## CaN6 (space group I422)
DFT-r2SCAN results
net moment: 0.00 μB/atom

## FeLiNi2O4 (space group P4122)
r2SCAN+U results
net moment: 0.62 μB/atom

## Cs2O9Sn3Ti (space group P63/m)
r2SCANh results
net moment: 0.00 μB/atom

## Cs3Ta2Te6 (space group Amm2)
DFT-r2SCAN results
net moment: 0.00 μB/atom